RPBE on r2SCAN+rVV10 geometries run on shorted capacitor of polar (Pca21) Hf0.5Zr0.5O2 (001) on Ti-ended TiN(111) and under W(110), 8 cation planes thick, ordered alloy, rock-salt TiN and bcc W strained to fit the film, abrupt single-domain model, polarization counted from cubic fluorite, polarized away from the top interface (remark: the same calculation in HSE06 missed its lab check; the film became distorted at an interface) finished: n-type SBH (polarization into the interface) = 0.32 eV
PBEsol on r2SCAN+rVV10 geometries run on ferroelectric o-phase (Pca21) Hf₀.₅Zr₀.₅O₂ (001) layer between two grounded Ti-terminated TiN (111) contacts, 8 cation planes (ordered alloy), rock-salt TiN under strain to fit the film, abrupt single-domain interfaces, polarization taken relative to cubic fluorite, top interface missing 1/2 O per outermost cation, polarized away from the top interface (remark: the same calculation in HSE06 missed its lab check; the film became distorted at an interface) finished: n-type SBH (polarization into the interface) = 0.33 eV
LDA on r2SCAN+rVV10 geometries run on polar tetragonal (P4mm) BaTiO₃(001) slab between the (001) faces of two short-circuited platinum electrodes, 17 cation planes, TiO₂-terminated, fcc Pt strained to the film, abrupt single-domain model, Hf in place of all the outermost cations at the top interface, polarized toward the top interface (remark: the same calculation in HSE06 missed its lab check; a band edge may be pinned at the Fermi level) finished: electron injection barrier at the electrode from which the polarization points away = 0.22 eV, n-type SBH (polarization into the interface) = 0.36 eV, hole barrier Φ_h at the interface with negative bound polarization charge = 1.56 eV, p-type Schottky barrier with polarisation pointing towards the interface = 1.42 eV
RPBE on r2SCAN+rVV10 geometries run on short-circuited W(110)/Hf₀.₅Zr₀.₅O₂(001)/W(110) capacitor with a polar Pca2_1 film, single-domain ordered alloy 8 cation planes thick, atomically sharp interfaces, body-centered cubic tungsten strained to the film, top contact with scandium replacing every outermost cation and 1/2 oxygen removed per replaced cation, polarization measured from cubic fluorite and directed away from that contact (remark: the same calculation in HSE06 missed its lab check) finished: electron injection barrier at the electrode from which the polarization points away = 2.17 eV, n-type SBH (polarization into the interface) = 1.82 eV, hole barrier Φ_h at the interface with negative bound polarization charge = 1.99 eV, p-type Schottky barrier with polarisation pointing towards the interface = 2.34 eV
r2SCAN+rVV10 run on (0001)-oriented wurtzite Al₀.₇₅Y₀.₂₅N between shorted (110)-oriented tungsten electrodes, film of 8 cation monolayers, minority cations ordered in zigzag chains, bcc W strained in-plane to the film, single-domain (remark: the same calculation in HSE06 missed its lab check; the electrode is strained by up to 5.4%; an interface reacted) finished: electron injection barrier at the electrode from which the polarization points away = 0.78 eV, n-type SBH (polarization into the interface) = 1.62 eV, hole barrier Φ_h at the interface with negative bound polarization charge = 2.52 eV, p-type Schottky barrier with polarisation pointing towards the interface = 1.67 eV
LDA on r2SCAN+rVV10 geometries run on shorted VN/PbZr₀.₅Ti₀.₅O₃/VN ferroelectric capacitor (tetragonal P4mm film, all layers (001)-oriented), 17 cation planes thick, ending in PbO, ordered alloy, rock-salt VN strained to fit the film, abrupt single-domain model (remark: the same calculation in HSE06 missed its lab check; carriers spilled into the film in r2SCAN+rVV10, so barriers and fields reflect a pinned band edge, not the interface) finished: electron injection barrier at the electrode from which the polarization points away = -0.14 eV, n-type SBH (polarization into the interface) = 0.38 eV, hole barrier Φ_h at the interface with negative bound polarization charge = 2.47 eV, p-type Schottky barrier with polarisation pointing towards the interface = 1.96 eV
r2SCAN+rVV10 run on polar tetragonal (P4mm) BaTiO₃(001) slab between the (001) faces of two short-circuited aluminum electrodes, 16 cation planes thick, ending in TiO2 below and BaO above, fcc Al strained to fit the film, started as one domain, polarized toward the top interface, polarity named as it started (remark: the same calculation in HSE06 missed its lab check; the film split into two opposed domains, so its polarization and field are only means; an electrode reconstructed; carriers spilled into the film in r2SCAN+rVV10, so barriers and fields reflect a pinned band edge, not the interface; rough, as the potential in the film isn't linear) finished: electron injection barrier at the electrode from which the polarization points away = -0.20 eV, n-type SBH (polarization into the interface) = -0.58 eV, hole barrier Φ_h at the interface with negative bound polarization charge = 2.35 eV, p-type Schottky barrier with polarisation pointing towards the interface = 2.73 eV
LDA on r2SCAN+rVV10 geometries run on (0001)-oriented wurtzite Al₀.₆₇Sc₀.₃₃N between shorted (111)-oriented platinum electrodes, 8 cation planes, zigzag-chain alloy, strained fcc platinum electrodes, atomically sharp interfaces, single domain, Ti interlayer substituting the first metal plane of the top electrode, polarization pointing toward the top electrode (remark: the same calculation in HSE06 missed its lab check; an electrode reconstructed) finished: electron injection barrier at the electrode from which the polarization points away = 1.37 eV, n-type SBH (polarization into the interface) = 0.56 eV, hole barrier Φ_h at the interface with negative bound polarization charge = 1.18 eV, p-type Schottky barrier with polarisation pointing towards the interface = 1.99 eV
PBEsol on r2SCAN+rVV10 geometries run on polar tetragonal (P4mm) BaTiO₃(001) slab between the (001) faces of two short-circuited chromium electrodes, 16 cation planes thick, ending in TiO2 below and BaO above, bcc Cr strained to fit the film, abrupt single-domain model, polarized away from the top interface (remark: the same calculation in HSE06 missed its lab check; carriers spilled into the film in r2SCAN+rVV10, so barriers and fields reflect a pinned band edge, not the interface; electrons in the film probably pin an interface's barrier) finished: electron injection barrier at the electrode from which the polarization points away = -0.47 eV, n-type SBH (polarization into the interface) = -0.02 eV, hole barrier Φ_h at the interface with negative bound polarization charge = 2.30 eV, p-type Schottky barrier with polarisation pointing towards the interface = 1.85 eV
PBEsol with a finer k-mesh on r2SCAN+rVV10 geometries run on Pca2_1 Hf₀.₅Zr₀.₅O₂(111) ferroelectric capacitor with Pt(111) electrodes under short-circuit boundary conditions, 6 cation planes thick, ordered alloy, fcc Pt strained to fit the film, abrupt single-domain model, polarization counted from cubic fluorite, with 1/2 O removed and 1/2 N added for each outermost cation at its top interface, polarized toward the top interface (remark: the same calculation in HSE06 missed its lab check; an electrode reconstructed) finished: electron injection barrier at the electrode from which the polarization points away = 2.07 eV, n-type SBH (polarization into the interface) = 1.88 eV, hole barrier Φ_h at the interface with negative bound polarization charge = 1.95 eV, p-type Schottky barrier with polarisation pointing towards the interface = 2.14 eV
PBEsol on r2SCAN+rVV10 geometries run on Hf(0001)/w-Al₀.₇₅Y₀.₂₅N(0001)/Hf(0001) junction in short circuit, monodomain film with 8 cation planes, chemically ordered with the minority cation in zigzag chains, lattice mismatch taken up by straining the hcp Hf (remark: the same calculation in HSE06 missed its lab check; the electrode is strained by up to 5.0%; an interface reacted; a band edge may be pinned at the Fermi level) finished: electron injection barrier at the electrode from which the polarization points away = 0.16 eV, n-type SBH (polarization into the interface) = 0.70 eV, hole barrier Φ_h at the interface with negative bound polarization charge = 2.57 eV, p-type Schottky barrier with polarisation pointing towards the interface = 2.03 eV
LDA on r2SCAN+rVV10 geometries run on shorted thin-film capacitor of wurtzite-structured Ga₀.₆₇Sc₀.₃₃N(0001) with Zr-terminated ZrN(111) as top and bottom electrodes, 8 cation layers thick, ordered alloy with zigzag minority-cation chains, rock-salt ZrN strained to match the film, single domain (remark: the same calculation in HSE06 missed its lab check; an interface reacted; carriers spilled into the film in r2SCAN+rVV10, so barriers and fields reflect a pinned band edge, not the interface) finished: electron injection barrier at the electrode from which the polarization points away = -0.02 eV, n-type SBH (polarization into the interface) = 1.17 eV, hole barrier Φ_h at the interface with negative bound polarization charge = 3.09 eV, p-type Schottky barrier with polarisation pointing towards the interface = 1.89 eV